Calculations on Ba2HHfLuO5 (Pma2, orthorhombic) with DD-RSH-CAM with spin-orbit coupling yield a computed VBM–CBM gap of 5.5 eV.
With hybrid DFT (HSE06), we obtain for Gd2O6S (C2/c, monoclinic) a computed VBM–CBM gap of 6.9 eV.